Relaxed structures from a DFT study of S on As's site at the As core of the 90° Shockley partial in AlAs (F-43m)

They can include metastable forms and reference structures, such as a clean host or a free molecule. Learned potentials proposed many of the starting structures, and made any amorphous part.

The defect in the dipole's cell (Al288As287S, charge -3), relaxed in r2SCAN:
576
Lattice="19.6482 -19.728 0.0167 22.0094 19.728 -0.0284 0 0 16.0645" pbc="T T T"
Al 22.715 -16.029 0.015
As 15.641 -13.625 0.012
Al 17.966 -12.779 0.011
As 10.981 -10.295 0.023
As 17.962 -10.305 0.008
Al 20.286 -9.471 0.006
As 20.338 -7.005 0.006
Al 22.659 -6.166 0
Al 29.537 -6.196 0.003
Al 8.62 -6.129 0.018
As 29.603 -3.762 -0.001
As 8.532 -3.67 0.021
As 22.787 -3.706 0.001
Al 3.831 -2.862 0.013
Al 18.215 -2.883 0.001
As 18.573 -0.438 -0.006
As 25.396 -0.409 -0.007
As 38.233 -0.436 -0.001
Al 1.121 0.406 0.012
Al 7.943 0.408 0.038
As 21.181 2.867 -0.004
As 28.139 2.868 0.008
Al 23.511 3.707 -0.001
Al 16.683 3.757 -0.004
As 30.609 6.127 0.03
As 16.752 6.198 -0.001
As 23.628 6.168 -0.003
Al 32.962 6.929 0.013
Al 19.049 7.003 -0.006
Al 25.958 6.992 0.004
As 19.071 9.452 -0.004
As 25.999 9.456 -0.002
Al 14.46 10.245 0.006
Al 21.372 10.282 -0.008
Al 28.327 10.281 0.007
As 14.439 12.684 0.031
As 21.337 12.736 -0.012
As 28.307 12.747 -0.007
Al 16.726 13.515 0.007
Al 23.641 13.567 -0.012
As 23.538 16.022 -0.019
Al 18.904 16.847 -0.005
As 36.303 -3.776 0.063
Al 31.876 -2.866 0.076
As 32.281 -0.507 0.143
As 3.465 -0.415 0.076
Al 35.822 0.246 0.082
Al 30.535 3.639 0.067
Al 13.975 0.617 0.255
Al 11.653 0.612 1.365
As 12.268 -3.587 1.861
As 10.962 2.939 1.922
As 16.953 -16.868 2.014
Al 19.261 -16.037 2.018
As 19.161 -13.573 2.017
As 26.063 -13.516 1.99
Al 14.457 -12.804 2.022
Al 21.47 -12.746 2.014
As 14.47 -10.309 2.014
As 21.448 -10.284 2.012
As 28.343 -10.259 1.991
Al 16.804 -9.471 2.018
Al 30.66 -9.49 1.998
Al 9.83 -9.414 2.033
Al 23.755 -9.446 2.01
As 30.66 -7.061 1.995
As 16.856 -6.997 2.022
As 23.793 -6.991 2.008
As 9.849 -6.916 2.023
Al 19.195 -6.174 2.016
Al 26.106 -6.171 2
Al 12.199 -6.075 1.953
As 5.051 -3.666 2.029
As 19.33 -3.71 2.023
As 26.203 -3.716 1.997
Al 21.671 -2.869 2.012
Al 28.515 -2.9 1.987
Al 14.709 -2.827 1.988
As 21.965 -0.415 2.021
As 28.795 -0.449 1.956
Al 17.542 0.4 2.035
Al 24.299 0.433 2.002
Al 39.364 0.404 1.98
As 4.223 2.873 2.003
As 17.758 2.862 2.005
As 24.652 2.883 2.014
Al 34.179 3.487 2.007
Al 20.06 3.699 2.009
Al 27.018 3.696 2.028
Al 6.483 3.763 1.965
Al 13.228 3.803 1.968
As 34.139 6.023 2
As 13.29 6.24 1.998
As 20.173 6.158 2.003
As 27.118 6.167 2.017
Al 8.712 7.029 1.955
Al 15.6 6.998 2.003
Al 22.483 6.997 2.005
Al 29.471 6.964 2.045
As 15.614 9.439 2.008
As 22.525 9.458 2.002
As 29.51 9.453 2.018
Al 17.913 10.257 2.004
Al 24.841 10.294 2.004
As 17.886 12.702 2.008
As 24.822 12.756 1.999
Al 20.173 13.55 1.997
Al 27.14 13.598 2.002
As 20.074 15.999 1.993
Al 22.35 16.846 1.988
As 22.043 19.299 1.989
Al 32.943 -6.214 2.055
As 32.915 -3.783 2.103
Al 35.171 -2.866 2.065
Al 7.373 -2.789 2.062
As 34.744 -0.491 2.107
As 15.268 -0.429 2.065
Al 31.171 0.295 2.123
Al 4.662 0.427 2.058
As 31.737 2.743 2.061
As 7.045 -0.338 2.18
As 11.795 -0.391 3.677
Al 11.21 -2.766 3.93
Al 27.73 0.4 3.94
Al 36.03 0.378 3.912
As 20.432 -16.856 4.031
Al 22.731 -16.027 4.032
As 15.682 -13.572 4.028
As 22.625 -13.567 4.024
Al 18.002 -12.749 4.027
Al 24.923 -12.736 4.015
As 10.992 -10.297 4.03
As 17.983 -10.284 4.023
As 24.889 -10.283 4.015
Al 20.303 -9.459 4.021
Al 27.194 -9.476 4.004
Al 13.316 -9.424 4.014
As 20.351 -6.998 4.02
As 27.2 -7.039 4.008
As 13.343 -6.927 3.995
Al 29.517 -6.301 4.002
Al 22.669 -6.16 4.016
Al 15.702 -6.137 4.029
Al 8.694 -6.012 4.034
As 29.523 -3.889 3.979
As 36.327 -3.771 4.03
As 15.806 -3.667 4.041
As 22.798 -3.702 4.016
As 8.728 -3.494 4.041
Al 3.814 -2.868 4.028
Al 18.189 -2.863 4.031
Al 25.122 -2.87 4.007
As 3.474 -0.416 4.023
As 25.403 -0.416 4.006
As 38.358 -0.429 4.028
Al 1.149 0.419 4.011
Al 14.089 0.389 4.039
As 28.199 2.841 4.028
As 35.485 2.826 4.014
As 14.314 2.865 3.963
As 21.186 2.872 4.02
As 7.558 3.022 4.002
Al 16.613 3.685 4.002
Al 23.513 3.715 4.017
Al 37.793 3.688 4.001
Al 9.858 3.796 3.952
As 16.717 6.143 4.007
As 9.854 6.242 3.958
As 23.636 6.18 4.014
Al 32.989 6.927 4.005
Al 12.153 7.034 4.002
Al 19.021 6.97 4.008
Al 25.965 7.013 4.015
As 19.059 9.423 4.007
As 12.153 9.469 4.005
As 26.02 9.485 4.011
Al 14.466 10.242 4.014
Al 21.359 10.269 4.008
Al 28.353 10.328 4.013
As 14.455 12.676 4.022
As 21.332 12.724 4.005
As 28.368 12.815 4.005
Al 16.74 13.519 4.016
Al 23.633 13.561 4.004
As 23.527 16.016 3.999
Al 18.932 16.843 4.005
Al 31.765 -3.021 4.128
As 18.553 -0.418 4.095
Al 20.888 0.418 4.056
Al 30.635 3.576 4.079
As 30.643 6.082 4.052
Al 8.057 0.624 4.272
As 31.304 -0.602 4.553
Al 10.374 0.612 5.384
As 29 -0.581 5.786
As 34.978 -0.456 5.919
As 10.974 2.948 5.938
As 19.168 -13.566 6.041
As 26.059 -13.515 6.04
Al 14.51 -12.743 6.036
Al 21.477 -12.744 6.036
As 14.494 -10.265 6.023
As 21.45 -10.282 6.032
As 28.343 -10.261 6.015
Al 16.827 -9.452 6.032
Al 30.655 -9.476 6.033
Al 9.833 -9.416 6.036
Al 23.757 -9.447 6.022
As 16.876 -6.987 6.025
As 23.793 -6.992 6.025
As 30.657 -7.041 6.034
As 9.848 -6.919 6.038
Al 19.212 -6.167 6.029
Al 26.108 -6.187 6.019
Al 12.197 -6.074 6.024
As 5.029 -3.695 6.028
As 19.351 -3.708 6.027
As 26.202 -3.736 6.017
As 12.256 -3.583 6.025
Al 28.524 -2.987 5.98
Al 21.694 -2.867 6.03
Al 35.185 -2.923 6.012
Al 7.338 -2.806 6.033
As 22.036 -0.419 6.041
Al 24.363 0.435 6.027
Al 39.427 0.423 6.03
As 4.208 2.88 6.035
As 17.727 2.862 6.019
As 24.665 2.889 6.02
Al 13.26 3.738 5.98
Al 20.041 3.693 6.019
Al 27.026 3.704 6.003
Al 34.299 3.67 6.031
Al 6.48 3.762 6.036
As 34.195 6.146 6.022
As 13.284 6.191 5.998
As 20.162 6.154 6.019
As 27.123 6.174 6.019
Al 8.713 7.022 5.979
Al 15.59 6.979 6.013
Al 22.474 6.993 6.016
Al 29.473 6.981 6.026
As 15.612 9.422 6.017
As 22.519 9.452 6.016
As 29.509 9.465 6.019
Al 17.915 10.239 6.014
Al 24.834 10.285 6.015
As 17.897 12.682 6.008
As 24.812 12.744 6.011
Al 20.18 13.547 6.015
Al 27.129 13.579 6.007
As 20.089 16 6.01
Al 22.367 16.852 6.015
As 22.111 19.313 6.025
As 16.967 -16.857 6.053
Al 19.277 -16.031 6.05
Al 32.969 -6.274 6.053
As 32.952 -3.843 6.083
Al 14.667 -2.802 6.067
As 6.769 -0.406 6.104
Al 4.496 0.418 6.072
Al 17.361 0.414 6.084
As 31.959 2.807 6.099
As 14.978 -0.353 6.192
Al 32.705 0.415 6.273
As 10.232 -0.404 7.68
Al 10.847 -2.787 7.939
Al 27.992 0.416 7.922
Al 36.029 0.407 7.918
As 22.628 -13.559 8.049
Al 24.916 -12.691 8.036
As 17.981 -10.28 8.046
As 24.901 -10.242 8.034
Al 20.304 -9.454 8.042
Al 13.327 -9.447 8.038
Al 27.213 -9.436 8.023
As 13.373 -6.967 8.013
As 20.355 -6.989 8.042
As 27.244 -6.985 8.031
Al 15.723 -6.16 8.037
Al 22.679 -6.154 8.038
Al 29.558 -6.189 8.041
Al 8.62 -6.128 8.049
As 36.333 -3.808 7.994
As 15.858 -3.701 8.032
As 22.824 -3.691 8.037
As 29.626 -3.732 8.033
Al 18.219 -2.877 8.038
Al 25.16 -2.852 8.028
As 18.577 -0.432 8.031
As 25.584 -0.407 7.971
As 38.333 -0.439 8.026
Al 20.898 0.419 8.025
As 7.623 2.885 8.016
As 21.179 2.873 8.026
As 28.231 2.87 7.984
As 14.394 3.018 8.015
Al 30.632 3.64 8.039
Al 23.509 3.714 8.02
Al 37.796 3.684 8.049
Al 9.876 3.779 7.955
Al 16.677 3.762 8.029
As 30.641 6.128 8.027
As 9.849 6.224 7.984
As 16.747 6.203 8.028
As 23.625 6.174 8.025
Al 12.155 7.004 8.009
Al 19.045 7.003 8.028
Al 25.956 6.996 8.022
Al 32.986 6.955 8.027
As 12.152 9.444 8.019
As 19.07 9.45 8.028
As 25.998 9.46 8.024
Al 14.467 10.216 8.029
Al 21.372 10.281 8.026
Al 28.326 10.287 8.026
As 14.456 12.649 8.043
As 21.343 12.733 8.025
As 28.307 12.752 8.021
Al 16.746 13.481 8.011
Al 23.646 13.567 8.023
As 23.549 16.02 8.022
Al 18.93 16.828 8.015
As 20.427 -16.857 8.069
Al 22.721 -16.023 8.061
As 15.675 -13.573 8.054
Al 17.998 -12.749 8.052
As 10.99 -10.276 8.052
As 8.531 -3.669 8.054
Al 31.96 -3.031 8.146
Al 3.841 -2.862 8.052
As 3.493 -0.413 8.126
Al 1.163 0.418 8.09
Al 7.941 0.408 8.074
As 35.467 2.833 8.063
Al 13.97 0.618 8.289
As 32.537 -0.638 8.524
Al 11.649 0.611 9.398
As 34.772 -0.649 9.724
As 12.266 -3.584 9.895
As 26.064 -13.513 10.028
As 21.452 -10.282 10.05
As 28.339 -10.255 10.03
Al 30.65 -9.484 10.042
Al 23.762 -9.437 10.047
As 23.812 -6.98 10.045
Al 26.128 -6.151 10.041
Al 12.199 -6.072 9.989
As 26.252 -3.692 10.04
Al 35.204 -3.07 10.013
Al 21.69 -2.863 10.039
Al 14.707 -2.825 10.021
As 22.028 -0.411 10.026
As 28.902 -0.423 10.017
Al 24.391 0.425 9.982
As 4.228 2.873 10.045
As 10.961 2.938 9.956
As 17.756 2.867 10.036
As 24.67 2.881 10.013
Al 20.059 3.704 10.039
Al 27.033 3.69 10.005
Al 6.486 3.765 10.003
Al 13.226 3.801 10.002
As 34.13 6.063 10.037
As 13.29 6.237 10.033
As 20.172 6.164 10.038
As 27.125 6.163 10.02
Al 8.711 7.032 9.992
Al 15.601 6.993 10.038
Al 22.483 6.999 10.036
Al 29.47 6.98 10.036
As 15.615 9.432 10.044
As 22.524 9.459 10.037
As 29.508 9.464 10.032
Al 17.913 10.253 10.037
Al 24.841 10.291 10.035
As 17.886 12.697 10.035
As 24.822 12.753 10.036
Al 20.173 13.547 10.031
Al 27.141 13.595 10.037
As 20.073 15.992 10.027
Al 22.349 16.844 10.024
As 22.032 19.293 10.03
As 16.946 -16.905 10.079
Al 19.249 -16.046 10.08
As 19.154 -13.581 10.062
Al 14.459 -12.804 10.066
Al 21.466 -12.746 10.057
As 14.472 -10.308 10.054
Al 16.806 -9.471 10.056
Al 9.83 -9.41 10.064
As 16.862 -6.996 10.058
As 30.647 -7.049 10.051
As 9.849 -6.913 10.056
Al 32.967 -6.337 10.092
Al 19.201 -6.171 10.05
As 32.96 -3.93 10.148
As 5.052 -3.67 10.069
As 19.344 -3.705 10.054
Al 28.576 -2.878 10.054
Al 7.373 -2.791 10.099
As 15.266 -0.427 10.097
Al 4.67 0.427 10.111
Al 17.538 0.405 10.065
Al 39.328 0.351 10.115
As 31.701 2.827 10.095
Al 34.13 3.554 10.061
As 7.051 -0.34 10.221
Al 31.213 0.402 10.268
As 11.794 -0.391 11.71
Al 27.213 -9.432 12.042
As 27.245 -6.979 12.049
As 13.341 -6.932 12.029
Al 22.666 -6.163 12.048
As 22.808 -3.703 12.044
Al 25.136 -2.86 12.043
Al 11.209 -2.766 11.964
As 38.027 -0.452 11.97
As 25.433 -0.407 12.019
Al 27.762 0.438 12.014
As 14.316 2.865 11.996
As 21.195 2.87 12.041
As 28.146 2.883 12.04
As 7.563 3.02 12.035
Al 16.615 3.687 12.036
Al 23.526 3.707 12.032
Al 9.861 3.796 11.986
As 16.718 6.146 12.045
As 9.855 6.241 11.992
As 23.642 6.172 12.037
Al 12.153 7.032 12.035
Al 19.022 6.975 12.045
Al 25.974 7.002 12.036
As 19.054 9.431 12.047
As 12.152 9.466 12.039
As 26.023 9.475 12.038
Al 21.358 10.27 12.044
Al 28.354 10.321 12.042
As 21.325 12.725 12.044
As 28.369 12.808 12.038
Al 16.736 13.506 12.046
Al 23.628 13.558 12.04
As 23.518 16.011 12.038
Al 18.934 16.909 12.019
As 20.437 -16.867 12.073
Al 22.731 -16.025 12.07
As 15.605 -13.698 12.066
As 22.629 -13.563 12.06
Al 17.938 -12.815 12.064
Al 24.927 -12.72 12.051
As 10.985 -10.293 12.068
As 17.955 -10.333 12.058
As 24.906 -10.261 12.051
Al 20.281 -9.483 12.055
Al 13.311 -9.43 12.053
As 20.345 -7.015 12.052
Al 29.56 -6.177 12.059
Al 15.699 -6.141 12.062
Al 8.693 -6.015 12.068
As 36.341 -3.782 12.056
As 15.807 -3.67 12.07
As 29.642 -3.723 12.067
As 8.728 -3.497 12.076
Al 3.805 -2.872 12.066
Al 18.19 -2.863 12.055
Al 31.955 -2.921 12.135
As 3.459 -0.421 12.064
As 18.567 -0.418 12.111
Al 34.636 0.258 12.08
Al 1.122 0.399 12.062
Al 14.088 0.39 12.071
Al 20.907 0.415 12.056
As 35.251 2.679 12.083
Al 37.677 3.516 12.05
Al 30.53 3.676 12.103
As 30.608 6.151 12.063
Al 32.966 6.934 12.052
Al 14.471 10.219 12.062
As 14.462 12.643 12.086
As 32.249 -0.471 12.254
Al 8.061 0.623 12.311
Al 10.377 0.612 13.42
Al 39.234 0.319 13.949
As 28.348 -10.252 14.045
Al 21.68 -2.876 14.05
As 28.806 -0.422 14.024
Al 24.333 0.432 14.036
As 10.979 2.948 13.972
As 17.735 2.86 14.049
Al 13.265 3.737 14.013
Al 20.052 3.688 14.046
As 13.288 6.189 14.029
As 20.168 6.151 14.05
Al 8.715 7.03 14.009
Al 22.483 6.985 14.047
As 22.521 9.446 14.048
Al 24.838 10.276 14.047
As 24.812 12.736 14.043
Al 20.164 13.56 14.05
Al 27.129 13.571 14.041
As 20.054 16.008 14.041
Al 22.334 16.854 14.044
As 21.999 19.303 14.036
As 16.924 -16.928 14.071
Al 19.231 -16.065 14.067
As 19.141 -13.596 14.069
As 26.063 -13.512 14.071
Al 14.442 -12.822 14.067
Al 21.455 -12.757 14.065
As 14.465 -10.324 14.052
As 21.442 -10.292 14.063
Al 16.799 -9.488 14.061
Al 30.657 -9.459 14.059
Al 9.829 -9.418 14.076
Al 23.752 -9.444 14.053
As 16.862 -7.014 14.054
As 23.797 -6.986 14.056
As 30.664 -7.022 14.065
As 9.847 -6.921 14.073
Al 19.197 -6.183 14.056
Al 26.112 -6.155 14.054
Al 32.97 -6.237 14.096
Al 12.195 -6.076 14.056
As 32.966 -3.81 14.148
As 5.027 -3.702 14.06
As 19.339 -3.721 14.051
As 26.223 -3.7 14.053
As 12.257 -3.584 14.056
Al 35.233 -2.986 14.089
Al 28.539 -2.87 14.068
Al 7.335 -2.809 14.066
Al 14.668 -2.803 14.097
S 35.258 -0.706 14.093
As 6.768 -0.409 14.137
As 22.014 -0.426 14.053
Al 4.494 0.415 14.102
Al 17.371 0.411 14.106
As 31.654 2.794 14.115
As 4.218 2.878 14.065
As 24.65 2.885 14.051
Al 34.069 3.542 14.086
Al 27.002 3.711 14.059
Al 6.485 3.765 14.067
As 34.111 6.053 14.065
As 27.114 6.178 14.055
Al 15.593 6.98 14.054
Al 29.46 6.988 14.078
As 15.613 9.423 14.069
As 29.504 9.469 14.059
Al 17.909 10.255 14.055
As 17.879 12.702 14.061
As 14.985 -0.353 14.22
Al 31.158 0.328 14.273
As 10.235 -0.405 15.714
As 13.369 -6.98 16.041
Al 10.849 -2.788 15.97
Al 27.73 0.42 16.028
As 35.391 2.719 16.031
As 7.627 2.885 16.046
As 14.398 3.017 16.047
Al 37.72 3.618 16.039
Al 9.879 3.78 15.985
As 9.852 6.225 16.012
Al 12.158 7.005 16.035
As 12.156 9.444 16.039
As 20.421 -16.865 16.076
As 22.622 -13.565 16.072
Al 24.911 -12.697 16.063
As 24.894 -10.249 16.062
Al 13.316 -9.463 16.063
Al 27.204 -9.442 16.052
As 27.228 -6.996 16.058
Al 15.718 -6.169 16.064
As 15.854 -3.708 16.061
Al 25.111 -2.862 16.056
Al 20.892 0.414 16.051
